Calculated properties

Within r2SCAN meta-GGA, Ta₆MoRh [Cmmm] is found to have an intrinsic resistivity at 300 K of 16.0 micro-ohm cm.
Nb₂SiP [P4mm] was studied in r2SCAN meta-GGA, where its intrinsic resistivity at 300 K equals 33.2 micro-ohm cm.
BaAu₃Ga₂ [P6/mmm] was studied in DFT (PBEsol), where its intrinsic resistivity at 300 K equals 43.0 micro-ohm cm.
Within r2SCAN meta-GGA, Cu₃AlS₄ [I4̄2m] is found to have an intrinsic resistivity at 300 K of 38.9 micro-ohm cm.
TaTiN₂ [Pmma] was studied in DFT (PBEsol), where its intrinsic resistivity at 300 K equals 20.4 micro-ohm cm.
Within r2SCAN meta-GGA, HfTaNbC3 [P-3m1] is found to have an intrinsic resistivity at 300 K of 28.6 micro-ohm cm.
SrZnSi [I41md] was studied in DFT (PBEsol), where its intrinsic resistivity at 300 K equals 67.5 micro-ohm cm.
Within r2SCAN meta-GGA, MgMoPd₆ [P4/mmm] is found to have an intrinsic resistivity at 300 K of 32.1 micro-ohm cm.
CaRu₂Sb₂ [I4/mmm] was studied in DFT (PBEsol), where its intrinsic resistivity at 300 K equals 24.4 micro-ohm cm.
W₂Ag₂CuAl₃ [P4mm] was studied in DFT (PBEsol), where its intrinsic resistivity at 300 K equals 48.2 micro-ohm cm.
Within DFT (PBEsol), BaLaSi₂Ge₂ [P3̄m1] (on the lattice of BaLaAl2Ge2) is found to have an intrinsic resistivity at 300 K of 58.8 micro-ohm cm.
Within DFT (PBEsol), Mg₃Cd [Pm3̄m] is found to have an intrinsic resistivity at 300 K of 4.9 micro-ohm cm.
Within DFT (PBEsol), Ta₂ZrSi₆ [C222] is found to have an intrinsic resistivity at 300 K of 15.2 micro-ohm cm.
ScPt₂In [P6₃/mmc] was studied in DFT (PBEsol), where its intrinsic resistivity at 300 K equals 24.0 micro-ohm cm.
Within r2SCAN meta-GGA, CaPdAuAg [I4̄m2] is found to have an intrinsic resistivity at 300 K of 6.9 micro-ohm cm.
YAg₂Al [P6₃/mmc] (on the lattice of YPd2Al) was studied in r2SCAN meta-GGA, where its intrinsic resistivity at 300 K equals 19.4 micro-ohm cm.